Simulation summary

Compound; Space group; Functional; Computed energy gap [eV]
In2Ga3P3S3; No. 25; DD-r²SCANH; 2.4